Calculated properties

evGW0 run on orthorhombic ordered Ga0.2Al0.8P (No. 36) finished: theoretical electronic band gap = 2.91 eV
Boltzmann equation in PET-MAD, on a structure that the potential relaxed and DFT didn't run on cubic HfPtSi (No. 216), temperature: 300 finished: relative weight of the Wigner coherence term in κ_lat at 300 K (BTE with an ML interatomic potential) = 0.20 %, four-phonon scattering fraction for heat-carrying phonons at 300 K (BTE, MLIP) = 7.6 %, phonon mean-free-path at a normalised accumulated thermal conductivity of 0.5 at 300 K (Peierls–Boltzmann equation, ML interatomic potential) = 162.5 nm, aa component of the lattice thermal conductivity tensor at 300 K (phonon Boltzmann equation, ML interatomic potential) = 31.13 W/(m·K), b-axis lattice thermal conductivity at 300 K (machine-learned interatomic potential, phonon BTE) = 31.13 W/(m·K), κph ∥ c (300 K, BTE, ML potential) = 31.13 W/(m·K)